DFT results

r2SCAN+U predicts that the zinc cobalt manganese fluoride ZnCoMnF6 (space group #163) has a gap slope with pressure of -17.8 meV/GPa, a calculated gap slope with log volume of 1.68 eV, a calculated least direct gap slope with log volume of 1.68 eV, a log moment slope with log volume of 0.05 and a hydrostatic bulk modulus of 94.3 GPa. HSE06 predicts that CsOH (space group #62) has a calculated least direct gap of 5.43 eV and a calculated band gap with spin-orbit coupling of 5.42 eV.